Computed values

formula; symmetry; system; theory; remark; result
V5P3; P6_3/mcm; Vac_V^× (15-fold site), supercell of 32 atoms, under phosphorus-rich conditions; OFR2; doubtful: it includes the strain energy of another functional's geometry; E_form 0.3 eV
Mn3Si2Te6; P-31c; V_Te^×, 44 atoms/cell; HSE06; not the ground state; "calculated largest gap near EF 0.954 eV; calculated occupied-unoccupied gap 0.954 eV; total magnetic moment per cell 60 μ_B; largest single-site spin moment (m_max) 4.696 μ_B"
Hf6CN5; P2/m; -; r2SCAN; -; DOS near EF (about ±0.4 eV) 0.251 states/eV per atom
Mg2Cr3GaS8; R-3m; Mg_Cr^×, 28-atom cell, μi = μi(pure element); r2SCAN; not the ground state; E_form 0.6 eV
frankdicksonite (BaF2); -; (110) facet, 8.7 Å slab; HISS+SOC; -; valence band maximum below the vacuum level 8.7 eV
V2CS; P6_3/mmc; Zr_V, 1 out of 16; r2SCAN; doubtful: it includes the strain energy of another functional's geometry; ΔE_sub -0.7 eV
V2Al3; P4_132; -; LDA; doubtful: it includes the strain energy of another functional's geometry; formation energy from the elements -0.1 eV/atom
SrPdF5; C2/c; Au_Pd, dopant: Au, 25%; PBEsol+DMFT; -; "maximum long-time d-shell magnetic moment in the paramagnetic phase 0.910 μ_B; maximum instantaneous local moment of a d shell 1.161 μ_B"
K4NiPdTe4; C2/m; -; HSE12; -; me* 0.36 m₀
LaCuO3(010) surface; Pbcm; 19.0 Å slab; HSE06; -; valence band maximum below the vacuum level 5.6 eV
perovskite YGaO3; -; C_O (4-fold site), 1 out of 24; r²SCAN+D3(BJ); doubtful; calculated largest gap near EF 1.759 eV
SrYAgSSe2(110) surface; Cmcm; 3.9 Å slab; r²SCAN+rVV10; -; valence band maximum below the vacuum level 5.0 eV